Crystal & Space group & Theory & Reflectance (450 nm) [%] & Reflectance (550 nm) [%] & Reflectance (633 nm) [%] & Reflectance (650 nm) [%] \\
\hline
Li8PbSn2 & R-3m & DFT (r2SCAN) & 39 & 35 & 35 & 36 \\
Sc3IrZn8 & R3m & DFT (r2SCAN) & 47 & 50 & 53 & 52 \\
Ca2CoAuN & P4/mmm & DFT (r2SCAN) & 42 & 45 & 46 & 45 \\
Hf6PtBi2 & P-62m & DFT (r2SCAN) & 51 & 53 & 56 & 57 \\
Hg2Tl6Sb & P-62m & DFT (r2SCAN) & 66 & 70 & 64 & 62 \\
ZnGa4Bi & C2/m & DFT (r2SCAN) & 72 & 70 & 69 & 68 \\
PrTl & Pm-3m & DFT (r2SCAN) & 60 & 62 & 61 & 61 \\
La2MgAu4Sn & P-3m1 & DFT (r2SCAN) & 46 & 55 & 55 & 55 \\
Zr3Mo4 & I4/mmm & DFT (r2SCAN) & 58 & 60 & 62 & 61 \\
La3Ge5 & P-62c & DFT (r2SCAN) & 46 & 51 & 53 & 53 \\
Mg6Pd2Ga & Immm & DFT (r2SCAN) & 72 & 77 & 80 & 79 \\
Nb6Mn5Ru & Immm & DFT (r2SCAN) & 61 & 63 & 63 & 62 \\
SrLaIn & Pnma & DFT (r2SCAN) & 50 & 55 & 57 & 57 \\
Mg2Ni3Ge & R-3m & DFT (r2SCAN) & 49 & 55 & 62 & 63 \\
Sc8CSe4S3 & R-3m & DFT (r2SCAN) & 24 & 23 & 38 & 41 \\
Pd5Cu2Au5 & C2/m & DFT (r2SCAN) & 53 & 59 & 63 & 63 \\